First-principles data

crystal	symmetry	case	method	lowest optical phonon at the zone centre (negative if imaginary) [cm⁻¹]
tetragonal AlScN2	P4/nmm, no. 129	at 1.5 GPa	HSE06	127.1